Computed values

PBE+D3(BJ) run on Al4Se3S (space group P3m1) finished: me* = 0.48 m₀
DFT-PBE run on Mg2Zn3S4Se (space group R3m, No. 160), +1.5% (0001) biaxial strain finished: me* = 0.18 m₀
DFT-PBEsol run on Hf2Zr2SnO10 (space group R-3m, No. 166) finished: me* = 2.11 m₀
DFT-PBE run on half-Heusler ZrCoBi, +3% (110) biaxial strain (remark: doubtful) finished: me* = 1.78 m₀
GLLB-SC run on cadmium fluoride, freestanding sheet finished: me* = 0.65 m₀
DFT-r2SCAN run on antifluorite potassium selenide (space group Fm-3m, No. 225) finished: me* = 0.34 m₀
DFT-PBEsol run on Ti4PdPt3Ge4 (space group P-43m, No. 215) finished: me* = 0.54 m₀
PBEsol+D3(BJ) run on Ge2N2O (space group Imm2, No. 44), [010] axis strained uniaxially by +3% finished: me* = 0.33 m₀
DFT-PBE run on TlCdLaMoO6 (space group F-43m, No. 216) finished: me* = 2.40 m₀
GLLB-SC run on AlNO4 (space group P3121, No. 152), shear strain of +3% between the [0001] and [1-100] directions finished: me* = 0.66 m₀
DFT-PBEsol run on CaMgGe (space group F-43m) finished: me* = 0.33 m₀
DFT-PBEsol run on ordered PbS0.5Se0.5 (space group R3m, No. 160) finished: me* = 0.41 m₀